Computed values

Compound & Symmetry & System & Method & Remark & Result \\
\hline
(100) As$_{2}$CoCr surface & Pmn2$_{1}$ & slab thickness = 3.5 Å & PBEsol+SOC & - & density of states within about 0.4 eV of the Fermi level 1.050 states/eV per atom; largest spin moment on one atom 2.278 μB; largest orbital moment on one atom, in size 0.024 μB \\
γ-pentaniobium trisilicide & - & Li$_\text{Si}$, 1/12 substitution & DFT-r2SCAN & - & density of states within about 0.4 eV of the Fermi level 0.608 states/eV per atom \\
InGaSTe & - & Hg substituting for Ga in a sheet, 1 in 9 & DFT-r2SCAN & doubtful & work function 5.78 eV \\
O$_{5}$Sc$_{2}$Sr$_{2}$ & C2/m & - & DFT-PBEsol & - & hole mass (harmonic mean over directions) 1.391 m_e; shear modulus (Hill average) 44.28 GPa; Young's modulus (Hill average) 113.3 GPa; Poisson's ratio (Hill average) 0.280; longitudinal speed of sound in a polycrystal 5.739 km/s \\
Al$_{7}$AuLa$_{2}$ & P4mm & neutral Va$_\text{Au}$, 40 atoms per supercell & MS-PBEl & - & density of states within about 0.4 eV of the Fermi level 0.356 states/eV per atom \\
Al$_{5}$AsN$_{4}$ & Cm & C$_\text{N}$ (site 1 of 2), 1/12 substitution & DFT-r2SCAN & - & lattice constant a 5.602 Å; lattice constant b 16.71 Å; lattice constant c 3.175 Å; mean distance from the doped site to its 4 nearest neighbours 1.929 Å; change in volume per atom 1.108 % \\
HfRu$_{2}$Ta & Fm$\bar{3}$m & - & DFT-r2SCAN & - & lattice constant a 6.378 Å; density 14.37 g/cm³; mean distance to the nearest neighbour 2.762 Å; mean distance from Ru to its 8 nearest neighbours 2.762 Å \\
Cd$_{2}$GaLiSe$_{4}$ & I$\bar{4}$2m & - & MACE-MPA-0 (machine-learned potential) & - & bulk modulus 36 GPa \\
NaHF$_{2}$ (sodium bifluoride) & Pnnm & - & DFT (LDA) & doubtful & hole mass (harmonic mean over directions) 6.979 m_e \\
Al$_{6}$NiRh$_{3}$ & P3m1 & - & PET-OMat-S (machine-learned potential) & - & shear modulus (Hill average) 57.61 GPa; Young's modulus (Hill average) 151.9 GPa; elastic constant C11 211.2 GPa; elastic constant C12 103.8 GPa; elastic constant C13 96.36 GPa; elastic constant C33 242.7 GPa \\
Bi$_{2}$IrMg$_{6}$ & P31m & neutral Va$_\text{Mg}$ (8-fold site), 27-atom cell, μ$_{i}$ = μ$_{i}$(pure element) & DFT-r2SCAN & doubtful: it includes the strain energy of another functional's geometry & defect formation energy 1.25 eV \\
Cu2ZnGeTe4 & I-4 & Pt substituting for Zn, 1 in 4 & BEEF-vdW & doubtful: it includes the strain energy of another functional's geometry & substitution energy 0.93 eV \\
InMgPdTi & P4mm & - & DFT-HSE06 & - & density of states within about 0.4 eV of the Fermi level 0.496 states/eV per atom \\
GeO$_{4}$Si$_{3}$Sr$_{12}$ & Pm & - & DFT-r2SCAN & - & volume 25.8 Å³ per atom \\
(10$\bar{1}$1) CrV$_{4}$ surface & R$\bar{3}$m & slab thickness = 3.4 Å & r²SCAN+rVV10 & - & surface energy 3.22 J/m² \\
AlCo$_{3}$Zr$_{2}$ & P6$_{3}$/mmc & Pt$_\text{Co}$, 16.7% Pt-doped & DFT-HSE06 & doubtful: the average over energy may be far from the value at the Fermi level itself, and can even change the other way & density of states within about 0.4 eV of the Fermi level 0.534 states/eV per atom \\